Computed values

Task: estimate the r2SCAN molecular dynamics result for one impact of a neutral 15 eV Ar atom on (111) face of copper, initially clean, with 9.1 Cl per nm² added (incident along the normal, on a line that passes 0.84 Å from Cl 1.6 Å above the top and 0.17 Å from Cu 0.4 Å below the top, slab at 0 K) (remark: not checked against measurements; one trajectory, not a mean).
Answer: θf (scattered Ar, from normal) 14 ° and angle between the incident and final velocities of the scattered Ar 166 °